Simulation summary

At the PET-OMat-S (machine-learned potential) level, wolframite-type NiWO₄ (+0.75% biaxial strain in the (001) plane) shows an E(ε) − E(0) of 1.048 meV atom⁻¹ and a ⟨σ∥⟩ (tension positive) of 1.946 GPa.
According to GGA-PBEsol, hexagonal Ga2 Nb1 (#191) has a mass density of 8.197 g/cm3, a mean distance to the closest neighbouring atom of 2.628 Å, a lattice parameter along the a axis of 4.432 Å, a c of 2.767 Å and an average of the 3 shortest interatomic distances from the Ga site of 2.559 Å.